DFT results

Calculations on a Ga atom (bonded to 5 O; 3.26 Å from the defect) at interstitial H (charge -1; as a hydroxyl; nearest metals Zn at 2.4 Å, Ga at 2.5 Å, In at 2.6 Å, In at 2.7 Å and Zn at 3.0 Å) in amorphous InGaZnO4 cooled from the melt at 3 K/ps with r²SCAN (remark: such values missed their lab check; a learned potential made the glass; it may ionize in a larger cell; metals trap two of the electrons, and in HSE06 such forms are almost never as stable as charge +1; includes a lasting rearrangement of the glass) yield a ⁷¹Ga NMR quadrupolar coupling parameter C_Q of -19.6 MHz and a ηQ of 0.20.